Computed values

## bare Cu(111), surface Cu atom (bonded to 9 Cu, and to I of the adsorbate; level with the adsorbate-free surface's top heavy atom; one of 9 alike) beside reacted SbI3 (split into Sb (on Cu) and 3 × I (on Cu)), coverage 1.14 per nm²
PBEsol ΔSCF on r²SCAN+rVV10 geometries results
remark: its lab check passed, but had no case like this; other products may be lower
Cu 2p3/2 BE (vs. EF, one-point calibration to experiment): 932.70 eV
ΔBE(Cu 2p3/2) vs. the substrate peak: -0.11 eV